First-principles data

Formula  Symmetry  Case  Functional  Remark  Result
yttrium oxyorthogermanate (Y2GeO5)  C2/c  (100)-plane biaxial strain: +2.4%, cell clamped out of plane  PET-OMat-S (machine-learned potential)  -  E_strained − E_unstrained 9.966 meV/atom; direction-averaged in-plane stress σip (positive for tension) 4.417 GPa
SrCu2O2  I41/amd  +2% biaxial strain in the (110) plane, other dimensions held  rigid-ion Morse (force field)  doubtful: it relaxed to a cell whose proportions differ from the given one's by over 8%  E_strained − E_unstrained 5.765 meV/atom; direction-averaged in-plane stress σip (positive for tension) 3.173 GPa
Ta-W-Mo compound TaW2Mo3  Pm  uniaxial strain ∥ [100]: +1.5%, transverse dimensions constant  PET-MAD-S 1.6 (machine-learned potential)  -  E_strained − E_unstrained 3.568 meV/atom; uniaxial stress σ (positive in tension) 4.641 GPa
Li-Ir-Ga compound LiIrGa2  Fm-3m  biaxially strained by +3% in the (001) plane  r2SCAN  doubtful  E_strained − E_unstrained 5.175 meV/atom
rutile (titania)  -  uniaxial strain ∥ [001]: +1.2%  PBE  -  E_strained − E_unstrained 1.661 meV/atom; uniaxial stress σ (positive in tension) 4.245 GPa
ordered Mg0.2Hg0.8Te  I-4m2  applied [110]–[001] shear of +1.5%  PET-MAD-S 1.6 (machine-learned potential)  -  E_strained − E_unstrained 0.369 meV/atom; shearing stress 0.240 GPa
Ta-Mo compound TaMo6  Fmmm  uniaxial strain ∥ [010]: +3%, transverse dimensions constant  EAM (force field)  -  E_strained − E_unstrained 17.33 meV/atom; uniaxial stress σ (positive in tension) 11.32 GPa
SnSi3CGe3  Cm  uniaxial strain ∥ [100]: +2%  PET-OMAD-S+D3(BJ) (machine-learned potential)  -  E_strained − E_unstrained 2.935 meV/atom; uniaxial stress σ (positive in tension) 2.391 GPa
ordered In0.5Al0.5Sb  P3m1  applied [11-20]–[0001] shear of +5.4%  PET-OMat-S (machine-learned potential)  -  E_strained − E_unstrained 5.455 meV/atom; shearing stress 0.970 GPa
In4BP5  Cm  biaxially strained by -2% in the (001) plane  GFN1-xTB (tight binding)  -  E_strained − E_unstrained 6.138 meV/atom; direction-averaged in-plane stress σip (positive for tension) -2.136 GPa
GeSi2O6  C2  biaxially strained by -0.75% in the (001) plane  rigid-ion Morse (force field)  -  E_strained − E_unstrained 0.376 meV/atom; direction-averaged in-plane stress σip (positive for tension) -0.564 GPa
beta-tin(IV) nitride  -  biaxially strained by -2% in the (11-20) plane  PET-OMat-S+D3(BJ) (machine-learned potential)  -  E_strained − E_unstrained 6.673 meV/atom; direction-averaged in-plane stress σip (positive for tension) -3.107 GPa
Ru2Co2Zn2SiGe  P-4m2  applied [100]–[001] shear of +6.75%  PBEsol  -  E_strained − E_unstrained 16.58 meV/atom; shearing stress 6.665 GPa
platinum(IV) sulfide (PtS2)  -  2D sheet, +1% equibiaxial in-plane strain  r2SCAN  -  E_strained − E_unstrained 2.606 meV/atom; average in-plane stress (tensile positive) 1.200 N/m
iridium cobalt nickel silicide IrCoNi2Si4  Pm  biaxially strained by -1.5% in the (001) plane  MACE-MPA-0 (machine-learned potential)  -  E_strained − E_unstrained 5.069 meV/atom; direction-averaged in-plane stress σip (positive for tension) -4.370 GPa
HfWTi2Si4  Pm  +3% biaxial strain in the (010) plane  SevenNet-l3i5 (machine-learned potential)  -  E_strained − E_unstrained 14.85 meV/atom; direction-averaged in-plane stress σip (positive for tension) 4.931 GPa